crystal  system  functional  remark  quadrupole coupling C_Q of ¹⁷O [MHz]
underdense amorphous InGaZnO<sub>4</sub> of density 4.75 g/cm³  O atom (bonded to 2 In, 1 Ga and 1 Zn; 3.97 Å from the defect) at interstitial H (charge -1; as a hydroxyl; nearest metals Ga at 2.5 Å, Zn at 2.5 Å, Ga at 2.9 Å, Zn at 2.9 Å and Zn at 3.2 Å)  LAK on r2SCAN geometries  such values missed their lab check; a learned potential made the glass; metals trap two of the electrons, and in HSE06 such forms are almost never as stable as charge +1; includes a lasting rearrangement of the glass  3.52